Simulation summary

DFT (PBEsol) predicts that CaFe2O4-type strontium indate has a frequency of the lowest Γ-point optical mode (negative values denote imaginary frequencies) of 68.94 cm-1, an ε∞ (isotropic average) of 4.681 and an orientationally averaged refractive index in the long-wavelength limit of 2.163.
PET-MAD-S 1.6 (machine-learned potential) predicts that LiHfRhPb (space group #216) (remark: without LO-TO splitting) has a maximum zone-center phonon frequency (no LO-TO splitting) of 347 cm-1.
vdW-DF2 gives Mo2Ru2CN (space group #6) a density of states within about 0.2 eV of the Fermi energy of 0.630 states/eV per atom.
r2SCAN+D4 gives Li2TlGaS4 (space group I-4) a directionally averaged hole effective mass (harmonic mean) of 0.874 m_e.
GFN1-xTB (tight binding) gives B7N4As3 (space group #119) a directionally averaged hole effective mass (harmonic mean) of 0.394 m_e.
DFT (r2SCAN) gives Sn2Si7C (space group #160) (+1.5% biaxial strain in the (0001) plane) a calculated bandgap energy of 0.00 eV.
DFT (r2SCAN) gives YCuO2 (space group C2/m) a ρ_calc of 5.001 g/cm³, a mean distance to the closest neighbouring atom of 1.927 Å and a mean nearest-neighbour (NN) distance of yttrium for a coordination number of 6 of 2.283 Å.
DFT (r2SCAN) gives alpha-manganese selenide (space group #225) (remark: not the ground state) a magnetic moment per atom of 2.50 Bohr magnetons per atom.